Crystal, Space group, Method, Result
Mg₃Ir₄Si, I4/mmm, r2SCAN, iridium 5d density of states at the Fermi energy per eV per iridium atom 0.30; silicon 3p density of states at the Fermi energy per eV per silicon atom 0.19
Rh7Ge, Fm-3m, r2SCAN, 4d-projected electron count per Rh site in the occupied bands 8.2; centroid of the occupied Rh 4d PDOS (E_F = 0) -2.97 eV; 4s-projected electron count per Ge site in the occupied bands 1.4; centroid of the occupied Ge 4s PDOS (E_F = 0) -9.58 eV; 4p-projected electron count per Ge site in the occupied bands 2.7; centroid of the occupied Ge 4p PDOS (E_F = 0) -4.72 eV